DFT results

[rev-vdW-DF2//r²SCAN+rVV10] initially bare Pd(111), after adsorbing 1.3 O per nm², 0.79 nm² cell (remark: its electronic state is in doubt; r2SCAN+rVV10 missed its lab check on level shifts; r2SCAN+rVV10's magnetism here may be an artefact): electronic work function = 5.65 eV, work function change relative to the unmodified surface = 0.15 eV